First-principles data

r2SCAN meta-GGA run on monoclinic Cu₂VTeS₃ (Cm, no. 8) (remark: doubtful: it includes the strain energy of another functional's geometry) finished: Cu₂VS₄–Cu₂VTe₄ mixing energy (P-42m endmembers as reference) = -14.04 meV per atom